First-principles data

4H-SiC in P63mc, Cu on C's site, 4H polytype, quasi-cubic (k) C site, charge +3, Cu relaxed off the site, no free-carrier scattering, 1e20 defects/cm³, averaged over directions | r2SCAN + T-matrix and Boltzmann transport (remark: this method missed its lab check on dopants that give free carriers; the defect's scattering is probably a little low; may not be converged in the phonon mesh) | κ_lat at 300 K with the defect modeled as a pure force-constant perturbation: 184 W/mK